Computed values

Formula & Case & Functional & Remark & Result \\
\hline
Zn single atom + 2 V_S (adjacent, both top layer) in free-standing 1H-MoS2 monolayer & adsorbed from below & r²SCAN+rVV10 & this method missed its lab check & height above the sheet's mid-plane -4.11 Å \\
Ag adatom on free-standing 1H-WS2 monolayer with a WS_3 vacancy cut from the upper face, one W removed with three of its S neighbours & adsorbed from below & r²SCAN+rVV10 & this method missed its lab check & height above the sheet's mid-plane -2.13 Å \\
Au single atom + V_S(top) in free-standing 1T-TiS2 monolayer & as adsorbed, incident from above & r²SCAN+rVV10 & this method missed its lab check & height above the sheet's mid-plane 1.59 Å \\
one Rh atom on free-standing monolayer 1H-WS2 with a vacancy of one W and three of its S neighbours (cut from the upper face) & where it lands from below & r²SCAN+rVV10 & this method missed its lab check & height above the sheet's mid-plane -0.19 Å \\
Na single atom + V_S(top) in free-standing 1T-ZrS2 monolayer & at the highest point of the minimum-energy path through the sheet & r²SCAN+rVV10 & - & height above the sheet's mid-plane 1.50 Å; Bader charge of Na 0.87 e; Hirshfeld moment of Na 0.00 μB; net spin moment 1 μB; shortest Na-S distance 2.79 Å; shortest Na-Zr distance 3.27 Å \\
single Pb atom on free-standing monolayer 1H-WSe2 with a single W vacancy & at the highest point of the minimum-energy path through the sheet & r²SCAN+rVV10 & - & height above the sheet's mid-plane 1.72 Å; Bader charge of Pb 0.90 e; Hirshfeld moment of Pb 0.04 μB; net spin moment 2 μB; shortest Pb-Se distance 2.58 Å; deformation energy of the sheet 1.96 eV \\
one Mg atom on free-standing monolayer 1T-SnS2 with one S vacancy in the upper face & at the transition state for passing through & r²SCAN+rVV10 & - & height above the sheet's mid-plane 2.10 Å; Bader charge of Mg 1.56 e; Hirshfeld moment of Mg 0.02 μB; net spin moment 0 μB; shortest Mg-S distance 2.45 Å; shortest Mg-Sn distance 2.84 Å \\
single Re atom on free-standing monolayer 1H-WSe2 with a single W vacancy & adsorbed from below & r²SCAN+rVV10 & this method missed its lab check & height above the sheet's mid-plane 0.00 Å \\
Ru adatom on free-standing 1H-MoS2 monolayer with a MoS_3 vacancy cut from the upper face, one Mo removed with three of its S neighbours & as adsorbed, incident from above & r²SCAN+rVV10 & this method missed its lab check & height above the sheet's mid-plane -0.03 Å \\
single Al atom on freestanding monolayer 1H-TaS2 with an O_S substitutional defect in the upper face & as adsorbed, incident from above & rev-vdW-DF2 & the same calculation in r2SCAN+rVV10 missed its lab check & height above the sheet's mid-plane 2.92 Å \\
GaSe monolayer, free-standing, with one top-side Se point vacancy and one Ru atom & at the highest point of the minimum-energy path through the sheet & r²SCAN+rVV10 & the highest hop lies on one face, not in the crossing & height above the sheet's mid-plane -3.64 Å; Bader charge of Ru 0.42 e; Hirshfeld moment of Ru 2.48 μB; net spin moment 4 μB; shortest Ru-Se distance 2.47 Å; deformation energy of the sheet 0.92 eV \\
one Co atom on free-standing monolayer h-BN with a 21.8° tilt boundary of pentagons and heptagons, with B-B bonds & where it lands from below & r²SCAN+rVV10 & this method missed its lab check & height above the sheet's mid-plane -1.74 Å \\